Calculated properties

Compound	System	Functional	Remark	Thermochemical threshold energy at 0 K [eV]
the gas-phase dissociative ionization e⁻ + AgCl → Ag⁺ + Cl + 2 e⁻	-	B2GP-PLYP-D3(BJ)//ωB97X-D3(BJ)	not checked against measurements	10.64
gas-phase dissociative ionization e⁻ + Al(CH2Ph)Cl2 → Al(CH2Ph)Cl⁺ (rearranged) + Cl + 2 e⁻	-	r2SCAN-D4//ωB97X-D3(BJ)	not checked against measurements	11.43
gas-phase dissociative electron attachment e⁻ + VO(OiPr)3 → V(OiPr)3⁻ + O	-	ωB97M-V//ωB97X-D3(BJ)	not checked against measurements	4.92
gas-phase dissociative ionization e⁻ + TMCTS → C3H13O4Si4⁺ (SMILES C[SiH]1O[SiH]O[SiH](C)O[SiH](C)O1) (rearranged) + CH3 + 2 e⁻	parent molecule: 2,4,6,8-tetramethylcyclotetrasiloxane	PBE0-D3(BJ)//ωB97X-D3(BJ)	not checked against measurements	9.47